- HfZrW2Mo2 (space group Imm2), +2.25% biaxial strain in the (001) plane, other dimensions held: PBE+SOC average DOS within approximately ±0.2 eV of the Fermi level 0.515 states/eV per atom
- FeN (space group Fm-3m): r²SCAN (remark: not the ground state) average DOS within approximately ±0.2 eV of the Fermi level 0.731 states/eV per atom, average Fermi velocity 5.000 10⁵ m/s, spin polarisation near the Fermi level -33.97 %
- MoRu2Al (space group Fm-3m, cubic), at 3 GPa: GGA-PBEsol average DOS within approximately ±0.2 eV of the Fermi level 0.880 states/eV per atom, average Fermi velocity 2.563 10⁵ m/s
- BaAlGe (space group P-6m2, hexagonal), +0.75% biaxial strain in the (0001) plane: PBE+D3(BJ) average DOS within approximately ±0.2 eV of the Fermi level 0.540 states/eV per atom, average Fermi velocity 4.541 10⁵ m/s, strain energy Es 1.163 meV per atom, average in-plane normal stress (+ tensile, − compressive) 0.882 GPa
- VSn2S6, atomically thin sheet, -1% biaxial strain in its plane: GGA-PBEsol (remark: doubtful) average DOS within approximately ±0.2 eV of the Fermi level 0.400 states/eV per atom
- Ti2MoPtSi4 (space group Pm, monoclinic), at 16 GPa: r²SCAN average DOS within approximately ±0.2 eV of the Fermi level 0.534 states/eV per atom
- Fe2Ni (space group P-3m1, trigonal): LDA (VWN) average DOS within approximately ±0.2 eV of the Fermi level 1.376 states/eV per atom, average Fermi velocity 2.441 10⁵ m/s, spin polarisation near the Fermi level -10.12 %, maximum local spin moment 2.219 μB
- WHfS3Se (space group P3m1): PBE+D3(BJ) average DOS within approximately ±0.2 eV of the Fermi level 0.148 states/eV per atom
- CoFe (space group P21/m): TPSS average DOS within approximately ±0.2 eV of the Fermi level 0.716 states/eV per atom, average Fermi velocity 3.862 10⁵ m/s, spin polarisation near the Fermi level -61.21 %, maximum local spin moment 2.683 μB [expt.: CoFe (Pm-3m): ordered moment = 2.9 μB (for Fe, ordered alloy, neutron diffraction and magnetometer)]
- MoPt (space group P4/mmm): r²SCAN average DOS within approximately ±0.2 eV of the Fermi level 0.820 states/eV per atom, average Fermi velocity 4.639 10⁵ m/s
- NiCuAl2 (space group P-6m2, hexagonal), on the lattice of AgCuAl2: GGA-PBEsol average DOS within approximately ±0.2 eV of the Fermi level 0.441 states/eV per atom
- HfNbCr2Mo4 (space group P4/mmm, tetragonal), +2% uniaxial strain along [001]: MS2 (remark: doubtful: the average over energy may be far from the value at the Fermi level itself, and can even change the other way) average DOS within approximately ±0.2 eV of the Fermi level 0.742 states/eV per atom
- CdSiSeTe2, atomically thin sheet, -0.5% uniaxial strain in its plane, at right angles to a shortest lattice vector: GGA-PBE (remark: doubtful) average DOS within approximately ±0.2 eV of the Fermi level 0.369 states/eV per atom
- VCo3N (space group Pm-3m): GGA-PBE (remark: doubtful) average DOS within approximately ±0.2 eV of the Fermi level 1.078 states/eV per atom, spin polarisation near the Fermi level 35.99 %
- ordered Co2Hf0.5Zr0.5Si2 (space group C2/m, monoclinic), +2% biaxial strain in the (100) plane: optB88-vdW average DOS within approximately ±0.2 eV of the Fermi level 0.625 states/eV per atom
- GdNi3B (space group Pm-3m, cubic): GGA-PBEsol average DOS within approximately ±0.2 eV of the Fermi level 0.945 states/eV per atom, spin polarisation near the Fermi level -1.82 %, maximum local spin moment 6.797 μB
- NbCo2Ti (space group P4/mmm, tetragonal): RPBE average DOS within approximately ±0.2 eV of the Fermi level 0.731 states/eV per atom, average Fermi velocity 3.124 10⁵ m/s
- Mn2Fe4CdPb (space group R-3m, rhombohedral), on the lattice of Mn2Fe4CdGe: GGA-PBE average DOS within approximately ±0.2 eV of the Fermi level 1.390 states/eV per atom, spin polarisation near the Fermi level -18.28 %, maximum local spin moment 2.153 μB
- InAuO (space group Cmme), -2.25% biaxial strain in the (001) plane: GGA-PBE average DOS within approximately ±0.2 eV of the Fermi level 0.080 states/eV per atom, strain energy Es 2.592 meV per atom, average in-plane normal stress (+ tensile, − compressive) -0.804 GPa
- W2CoCu (space group P4/mmm, tetragonal): GGA-PBEsol average DOS within approximately ±0.2 eV of the Fermi level 0.950 states/eV per atom, average Fermi velocity 3.853 10⁵ m/s
- TiNbO4 (space group I-4m2, tetragonal), +1.6% biaxial strain in the (001) plane: r²SCAN average DOS within approximately ±0.2 eV of the Fermi level 0.418 states/eV per atom, spin polarisation near the Fermi level 74.70 %, maximum local spin moment 0.447 μB
- TaNbTe5 (space group Pm, monoclinic): GGA-PBE average DOS within approximately ±0.2 eV of the Fermi level 0.767 states/eV per atom
- HfAuGe (space group I4/mmm, tetragonal), on the lattice of HfCuGe: GGA-PBEsol average DOS within approximately ±0.2 eV of the Fermi level 0.267 states/eV per atom
- Ag3In4 (space group I4/mmm), +1.5% uniaxial strain along [001], other dimensions held: r²SCAN average DOS within approximately ±0.2 eV of the Fermi level 0.353 states/eV per atom, strain energy Es 1.025 meV per atom, uniaxial stress (tension positive) 0.887 GPa